Simulation summary

* β-silicon nitride, at 1.5 GPa: PET-OMAD-S (machine-learned potential) enthalpy relative to the P31c phase 2.510 meV/atom